DFT results

Crystal & System & Functional & Remark & Binding energy to the surface (negative if bound) [eV] \\
\hline
Hf(MeCp)2Me(OMe) adsorbed on dried amorphous SiO2, with strained, exposed Si and 1.4 free OH per nm² & coverage 0.69 per nm², intact & HSE06-D3//r2SCAN+rVV10 & the same calculation in r2SCAN+rVV10 missed its lab check; one small patch, and a learned potential made the glass; the surface is metastable, as it has a lower form & -2.24 \\